When Ba2MgAg3Al4 in P-4m2 is calculated with r²SCAN (remark: metallic, and in good metals electrons carry most of the heat), the ratio of bulk to shear moduli (K/G) is 2.54, the longitudinal wave speed c_L is 3.94 km/s, the transverse speed of sound is 2.00 km/s, the Debye sound velocity v_D is 2.25 km/s, the T_Debye is 231 K and the minimum lattice thermal conductivity is 0.53 W/m·K.

When Th2ScB6C3 in P6/mmm is calculated with r²SCAN, the worst-axis resistivity scaling figure of merit ρ_0 × λ is 16.7 ×10⁻¹⁶ Ω m².

We ran r²SCAN on Y2Ni3PtSi4 in P-4m2 and found that its worst-axis resistivity scaling figure of merit ρ_0 × λ is 20.0 ×10⁻¹⁶ Ω m² and its spin polarization of the current is 13 %.

When the nickel tin antimonide Ni5SnSb in P4/mmm is calculated with r²SCAN, the average atomic basin volume of nickel from Bader analysis is 12.5 Å^3, the average atomic basin volume of tin from Bader analysis is 14.9 Å^3 and the average atomic basin volume of antimony from Bader analysis is 20.0 Å^3.

We ran r²SCAN on NaTaS3 in C2/c and found that its electron effective mass along the c axis is 1.4 m_e, its electron effective mass m_e* along the b direction is 2.6 m_e and its conduction-band effective mass along the bc-plane normal is 5.0 m_e.

When C15H18O3S in P21 is calculated with r2SCAN+rVV10, the CBM effective mass is 7.40 m_e.

We ran r²SCAN on intermetallic YPtAu2 in Cmcm and found that its plasma energy is 4.29 eV, its Fermi-surface rms average of v_F is 6.83 ×10⁵ m/s, its ρλ is 19.0 ×10⁻¹⁶ Ω m², its smallest intraband plasma frequency is 2.84 eV, its highest plasma frequency ω_p in any direction is 5.51 eV and its ρ_0λ along the best axis is 12.7 ×10⁻¹⁶ Ω m².

We ran r²SCAN on the palladium antimonide Pd20Sb7 in R-3 and found that its average atomic basin volume of palladium from Bader analysis is 16.4 Å^3 and its average atomic basin volume of antimony from Bader analysis is 17.1 Å^3.

When the rubidium strontium cadmium telluride Rb2SrCd2Te4 in C2/m is calculated with r2SCAN+rVV10, the mean atomic volume is 37 Å^3/atom.

When La4P3 in I-43d is calculated with r2SCAN+rVV10, the L* value is 62, the CIELAB a* is 8, the colour coordinate b* is 1 and the CIELAB chroma is 8.

When intermetallic HfPd5In4 in P4/mmm is calculated with r²SCAN, the G is 38.3 GPa, the Young's modulus E is 105 GPa, the negative ratio of transverse to axial strain is 0.37, the mass per unit volume is 11 g/cm³, the bulk modulus under hydrostatic loading is 132 GPa and the universal anisotropic index is 0.93.

We ran r²SCAN on intermetallic Sc6FeCu5 in Immm and found that its E_form is -0.2 eV atom⁻¹.

When intermetallic SrLaSn6 in R-3m is calculated with r²SCAN, the hyperbolic bandwidth is 0.00 eV and the mean imaginary dielectric constant ε₂ due to interband transitions at wavelengths of 800 to 2500 nm is 62.

When SrZnF4 in I41/a is calculated with r²SCAN, the ratio of bulk to shear moduli (K/G) is 3.31, the longitudinal wave speed c_L is 4.59 km/s, the transverse speed of sound is 2.13 km/s, the Debye sound velocity v_D is 2.40 km/s, the T_Debye is 294 K and the minimum lattice thermal conductivity is 0.83 W/m·K.

When K2NpBr4Cl2 in C2/m is calculated with r2SCAN+U, the Np magnetic moment is 2.90 μ_B.

We ran HSE on the thallium mercury palladium chloride Tl2HgPdCl6 in C2/m and found that its theoretical E_gap is 2.7 eV.